First-principles data

TASK run on Ba4N2HI [#166] finished: hole effective mass (harmonic mean over directions) = 1.510 m0
r2SCAN run on Sn7C [#25], under uniaxial strain of -0.75% in the [001] direction finished: density of states within about 0.2 eV of the Fermi energy = 0.145 states/eV per atom, strain energy per atom = 0.266 meV atom⁻¹, applied uniaxial stress (σ > 0 for tension) = -0.396 GPa
LDA+U run on NiCN2 [#187] finished: maximum atom-resolved spin moment = 1.552 μB
HSE06 run on Ti4Mn [#87] finished: density of states within about 0.2 eV of the Fermi energy = 0.745 states/eV per atom